Calculated properties

According to B3LYP-D4/C-PCM, the fifth transition state in the aqueous cleavage of the Ti-O bond of Ti(OH)3-OTi(OH)3 (a cluster model of TiO2) by HO2⁻ (keeping its O-O bond) (3 further explicit waters, etchant at 1 mol/L, a path on which the metal first binds the new group; at this point: Ti-O breaks) has an internuclear distance of the scissile Ti–O bond to the leaving group of 2.774 Å and a magnitude of the imaginary frequency ν‡ of 96 1/cm. According to PBE0-D3(BJ), gaseous Ti(OiPr)4 has a coordination bond length Ti-O, central atom to ligand of 1.792 Å, an intrinsic atomic orbital partial charge on the central titanium of 1.48 e and a QTAIM charge on the central Ti of 2.32 e. At the B3LYP-D4/C-PCM level, the first intermediate in the aqueous cleavage of the Ti-O bond of Ti(OH)3-OSi(OH)3 (a cluster model of a silicate of Ti) by H3PO4 (3 further explicit waters, etchant at 1 mol/L, a path on which the metal first binds the new group; at this point: with the bond whole and a new group other than water on the metal) shows an internuclear distance of the scissile Ti–O bond to the leaving group of 1.816 Å. According to B3LYP-D4/C-PCM, TS2 for Ti–O cleavage in Ti(OH)₃-OTi(OH)₃ (TiO₂ cluster model) by F⁻ in water (3 further explicit waters, etchant at 1 mol/L, a path on which the metal first binds the new group; at this point: Ti-O breaks) has an internuclear distance of the scissile Ti–O bond to the leaving group of 2.915 Å and a magnitude of the imaginary frequency ν‡ of 78 1/cm. According to B3LYP-D4/C-PCM, the intermediate in the aqueous cleavage of the Ti-O bond of Ti(OH)3-OSi(OH)3 (a cluster model of a silicate of Ti) by H2O2 (keeping its O-O bond) (3 further explicit waters, etchant at 1 mol/L, a path on which the metal first binds the new group; at this point: with the bond whole and a new group other than water on the metal) has an internuclear distance of the scissile Ti–O bond to the leaving group of 2.496 Å. At the B3LYP-D4/C-PCM level, the fifth transition state in the aqueous cleavage of the Ti-O bond of Ti(OH)3-OTi(OH)3 (a cluster model of TiO2) by H2PO4⁻ (3 further explicit waters, etchant at 1 mol/L, a path on which the metal first binds the new group; at this point: Ti-O breaks) shows an internuclear distance of the scissile Ti–O bond to the leaving group of 2.997 Å and a magnitude of the imaginary frequency ν‡ of 55 1/cm. According to ωB97X-D3(BJ), TiF₄ + H₂O₂ → Ti(OOH)F₃ + HF (gas-phase protonolysis) has a distance between the newly bonded Ti and O atoms in the first product of 1.84 Å, a BO_Mayer(Ti–O) of the new bond in product 1 of 1.23, a Hirshfeld partial charge on the Ti atom of the first product of 0.73 e, a H-F distance (new bond, second product) of 0.93 Å and a Mayer bond order of the new H-F bond in the second product of 0.97. At the B3LYP-D4/C-PCM level, the first transition state in the aqueous cleavage of the Ti-O bond of Ti(OH)3-OTi(OH)3 (a cluster model of TiO2) by HBr (3 further explicit waters, etchant at 1 mol/L, its parts already together, a path on which the metal first binds the new group; at this point: Ti-Br forms and H transfer) shows an internuclear distance of the scissile Ti–O bond to the leaving group of 1.927 Å, a magnitude of the imaginary frequency ν‡ of 429 1/cm, a length of the forming Ti–Br bond of 2.984 Å and a ∠(incoming group···central atom–leaving group) of 84 °. According to B3LYP-D4/C-PCM, the second saddle point along the reaction path for Ti–O bond rupture by HCl in water-solvated Ti(OH)₂F-OTi(OH)₃ (cluster model for TiO₂) (3 further explicit waters, etchant at 1 mol/L, its parts already together, a path on which the metal first binds the new group; at this point: H transfer) has an internuclear distance of the scissile Ti–O bond to the leaving group of 2.014 Å and a magnitude of the imaginary frequency ν‡ of 688 1/cm. At the ωB97X-D3(BJ) level, gaseous TiOBr⁺ (singlet, cation of: bromooxotitanium) shows a Ti–O distance of 1.544 Å, a Ti–Br distance of 2.271 Å and a Br-Ti-O bond angle of 110 °. At the ωB97X-D3(BJ) level, gaseous Ti(OH)3⁺ (singlet, cation of: trihydroxotitanium) shows a Ti–O distance (center to ligand) of 1.730 Å and an O-Ti-O bond angle of 117 °. At the B3LYP-D4/C-PCM level, Ti(OH)₃–OSi(OH)₃ in aqueous solution (prior to attack on the bond marked by the dash) shows an internuclear distance of the scissile Ti–O bond to the leaving group of 1.827 Å.